First-principles data

r2SCAN predicts that AlSrBa in #63 has a volume of 44.6 Å³ per atom. r2SCAN gives TiNbCrMn in F-43m a volume of 14.3 Å³ per atom.